Computed values

CrTi3P4 [P2/m]; PBEsol (remark: not the ground state); density: 4.527 g cm⁻³; average nearest-neighbour interatomic distance: 2.420 Å; lattice constant a: 5.784 Å; b lattice parameter: 3.393 Å; unit-cell edge length c: 5.971 Å; angle between the a and c axes of the conventional cell: 90.08 deg
MoRaF6 [R-3m, #166]; HSE06; net spin moment: 0.25 μB per atom
Ti2CrTe4 [C2/m, #12], FM configuration; BEEF-vdW; net spin moment: 0.35 μB per atom
Sn2AgNi3Sb [Cm, #8], pressure: 8 GPa; PBEsol; N(E) within ~0.2 eV of EF: 0.425 states/eV per atom
Ga2SrP2 [P63/mmc, #194]; SCAN0; calculated Eg (direct): 1.949 eV; median energy of optical transitions: 5.213 eV
Hf2TlC [P63/mmc], +1.5% uniaxial strain along [0001]; r2SCAN; cell volume per atom: 17.8 Å³ per atom
Pb2CdSnSe2S2 [Pm], +0.8% biaxial strain in the (100) plane; r2SCAN; cell volume per atom: 26.1 Å³ per atom
niobium arsenide (NbAs) [I41md, #109]; PBEsol+DMFT; max. long-lived d moment (PM state): 0.033 μ_B; maximum equal-time d-shell moment: 1.732 μ_B; effective mass enhancement: 1.092
Al3Fe2RhHf3 [P-62m, #189]; PBEsol; elastic constant C33: 181.1 GPa; elastic constant C44: 94.72 GPa; VRH Poisson's ratio: 0.343; longitudinal sound velocity vl (polycrystalline): 4.918 km s⁻¹; aggregate shear-wave velocity VS: 2.405 km s⁻¹; Debye temperature from elastic constants: 322.3 K
MoW3Se4Te4 [Pm, #6], ε_biax = -1.5% in the (001) plane; r2SCAN+D3(BJ); maximum distance from W to its first-shell neighbors: 2.851 Å; ε⊥ (normal to the (001) plane): 1.341 %
Ga2BaB2O7 [Cmcm, #63], ε_biax = -4.5% in the (001) plane; HSE06; maximum distance from Ba to its first-shell neighbors: 2.675 Å; ε⊥ (normal to the (001) plane): 3.601 %
AgK5O2Se [P4/mmm, #123], uniaxially strained by +1% along [001]; PBEsol; ΔE vs. the undeformed cell: 0.429 meV per atom; uniaxial stress (+ tensile, − compressive): 0.509 GPa